Calculated properties

Ru4Al3B2 (P4/mmm, no. 123) was studied in r2SCAN meta-GGA, where its shear elastic modulus equals 123 GPa and its elastic modulus (E) equals 315 GPa. SrNiIr (Imma) was studied in r2SCAN meta-GGA, where its shear elastic modulus equals 47 GPa and its elastic modulus (E) equals 125 GPa. V4SiC2 (P63/mmc) was studied in r2SCAN meta-GGA, where its shear elastic modulus equals 124 GPa and its elastic modulus (E) equals 314 GPa. Within r2SCAN meta-GGA, FeGa (P4/mmm, no. 123) is found to have a shear elastic modulus of 75 GPa and an elastic modulus (E) of 191 GPa. Within r2SCAN+rVV10, GaGe2Sb (R3m, no. 160) is found to have a shear elastic modulus of 41 GPa and an elastic modulus (E) of 101 GPa. matlockite-type barium bromide fluoride was studied in r2SCAN+rVV10, where its shear elastic modulus equals 21 GPa and its elastic modulus (E) equals 54 GPa. Ti3V2Si3 (P6_3/mcm, no. 193) was studied in DFT (PBEsol), where its shear elastic modulus equals 94 GPa and its elastic modulus (E) equals 239 GPa. Within r2SCAN meta-GGA, Y3InN2 (P6_3/mmc, no. 194) is found to have a shear elastic modulus of 71 GPa and an elastic modulus (E) of 174 GPa. rutile germanium(IV) oxide was studied in r2SCAN meta-GGA, where its shear elastic modulus equals 149 GPa and its elastic modulus (E) equals 373 GPa. Measurements on it find a shear modulus of 150 GPa (tetragonal, isotropic average) and a Young's modulus of 378 GPa (tetragonal). Y7MgZr8N16 (P-1, no. 2) was studied in r2SCAN meta-GGA, where its shear elastic modulus equals 154 GPa and its elastic modulus (E) equals 371 GPa. Ba2YFe3O8 (P4/mmm) was studied in r2SCAN meta-GGA, where its shear elastic modulus equals 73 GPa and its elastic modulus (E) equals 188 GPa. Within r2SCAN+rVV10, ZrBi (Cmcm, no. 63) is found to have a shear elastic modulus of 55 GPa and an elastic modulus (E) of 138 GPa. Ag4Sn (P2_1/m, no. 11) was studied in r2SCAN+rVV10, where its shear elastic modulus equals 29 GPa and its elastic modulus (E) equals 80 GPa. Within r2SCAN meta-GGA, Hf5TaC4 (C2/m, no. 12) is found to have a shear elastic modulus of 73 GPa and an elastic modulus (E) of 196 GPa. Within DFT (PBEsol), GaTi3N2 (P6_3/mmc, no. 194) is found to have a shear elastic modulus of 129 GPa and an elastic modulus (E) of 317 GPa. Within r2SCAN meta-GGA, Mg2PdAl3 (R-3m, no. 166) is found to have a shear elastic modulus of 50 GPa and an elastic modulus (E) of 126 GPa. Li8As2Se (Immm, no. 71) was studied in r2SCAN+rVV10, where its shear elastic modulus equals 33 GPa and its elastic modulus (E) equals 78 GPa. Ga7SbSi8O28 (P1, no. 1) was studied in r2SCAN meta-GGA, where its shear elastic modulus equals 62 GPa and its elastic modulus (E) equals 158 GPa. Ca4Sb2Te (I-42d, no. 122) was studied in r2SCAN meta-GGA, where its shear elastic modulus equals 25 GPa and its elastic modulus (E) equals 63 GPa. TaAl2 (Pnma, no. 62) was studied in r2SCAN meta-GGA, where its shear elastic modulus equals 96 GPa and its elastic modulus (E) equals 238 GPa. Within r2SCAN meta-GGA, Sm2ErGa2 (P4/mbm, no. 127) is found to have a shear elastic modulus of 39 GPa and an elastic modulus (E) of 98 GPa. Within r2SCAN meta-GGA, NdDyC4 (C2/m, no. 12) is found to have a shear elastic modulus of 43 GPa and an elastic modulus (E) of 115 GPa. LiLaBi2 (P4/nmm) was studied in r2SCAN+rVV10, where its shear elastic modulus equals 25 GPa and its elastic modulus (E) equals 64 GPa. Within r2SCAN+U, spinel manganous ferrite (Fd-3m, no. 227) is found to have a shear elastic modulus of 65 GPa and an elastic modulus (E) of 173 GPa. Within r2SCAN meta-GGA, Ca3MgTe4 (R-3m, no. 166) is found to have a shear elastic modulus of 26 GPa and an elastic modulus (E) of 65 GPa. Within DFT (PBEsol), CoAl6Sn2 (P-62m, no. 189) is found to have a shear elastic modulus of 27 GPa and an elastic modulus (E) of 74 GPa. Within r2SCAN meta-GGA, Ti4O (R-3) is found to have a shear elastic modulus of 71 GPa and an elastic modulus (E) of 185 GPa. Within r2SCAN meta-GGA, Ti2Ni2In (P42/mnm) is found to have a shear elastic modulus of 64 GPa and an elastic modulus (E) of 169 GPa. Y2W3Ge4 (Pnma, no. 62) was studied in r2SCAN meta-GGA, where its shear elastic modulus equals 94 GPa and its elastic modulus (E) equals 234 GPa. Ti2NbPd (Fm-3m, no. 225) was studied in r2SCAN meta-GGA, where its shear elastic modulus equals 54 GPa and its elastic modulus (E) equals 144 GPa. Within r2SCAN+rVV10, Bi5CuS8 (C2, no. 5) is found to have a shear elastic modulus of 25 GPa and an elastic modulus (E) of 64 GPa. Within r2SCAN meta-GGA, Ir16Si15As (Cm, no. 8) is found to have a shear elastic modulus of 89 GPa and an elastic modulus (E) of 235 GPa.